crystal	symmetry	theory	result
TlNbSe2	P-6m2	DFT (r2SCAN)	E$_f$ -0.86 eV atom⁻¹
cubic Cs$_2$NiCl$_6$	Fm$\bar{3}$m	DFT-PBE	total magnetic moment per atom 0.00 μB/atom